Computed values

| Crystal | System | Method | Remark | Quadrupole coupling C_Q of ¹⁷O [MHz] |
|---|---|---|---|---|
| amorphous InGaZnO4 | O atom (bonded to 1 In, 1 Ga and 1 Zn; 2.93 Å from the defect) at interstitial H (charge -1; as H on metal; nearest metals In at 1.9 Å, In at 2.0 Å, Zn at 3.3 Å, Zn at 3.3 Å and Ga at 3.3 Å) | LAK on r2SCAN geometries | such values missed their lab check; a learned potential made the glass; usually not the lowest form at this charge | 4.85 |